Calculated properties

| Compound | System | Theory | Remark | Result |
|---|---|---|---|---|
| 4H-SiC | O–Sc defect pair (O_C–Sc_Si), at the h site of C and the k site of Si, spin moment 0 μB in charge state +1 and 1 μB in charge state 0 | r2SCAN | such energies were too low in their lab check | vertical photoionization energy (electron release from charge 0) 1.58 eV; vertical emission energy if radiative (hole capture at charge 0) 1.02 eV |
| cubic Y₂O₃ | Sn on the Y site, 6-coordinate Y site, mean Y–O bond length 2.28 Å, spin-only moments 0 μB (charge -1) and 1 μB (charge -2) | r2SCAN | one charge is never the lowest (negative U); such energies were too low in their lab check | vertical photoionization energy (electron release from charge -2) 1.41 eV |
| β-Si₃N₄ | Tc on the Si site, net magnetization 1 μB (q = -2), 0 μB (q = -3), metastable geometry for q = -3 | HISS | one charge is never the lowest (negative U); a lower electronic state was found; such values missed their lab check | vertical photoionization energy (electron release from charge -3) 1.23 eV; vertical emission energy if radiative (hole capture at charge -3) 5.40 eV |
| alpha-quartz SiO₂ | Zr–Li defect pair (Zr_Si–Liᵢ), overall spin moment 1 μB when the defect charge is 0, 0 μB when it is -1 | r2SCAN | such energies were too low in their lab check | vertical photoionization energy (electron release from charge -1) 4.54 eV; vertical emission energy if radiative (hole capture at charge -1) 2.07 eV |
| beta-Ga₂O₃ | Mo on the Ga site, Ga site, CN = 4 (O), d_avg = 1.84 Å, M = 0 μB (q = +3), 1 μB (q = +2), metastable at q = +2 | r2SCAN | the host also self-traps holes; such energies were too low in their lab check | vertical photoionization energy (hole release from charge +3) 2.21 eV |
| monoclinic HfO₂ | Al–vacancy defect pair (Al_Hf–Va_O), O site, CN = 3 (Hf), d_avg = 2.08 Å, M = 1 μB (q = +2), 0 μB (q = +1), metastable at q = +1 | HSE06 | the host also self-traps holes; such energies were too low in their lab check | vertical photoionization energy (hole release from charge +2) 2.23 eV |